DFT results

GaAl$_{4}$PAs$_{4}$ (Cm, No. 8) by DFT-LDA → theoretical E$_{g}$ 1.32 eV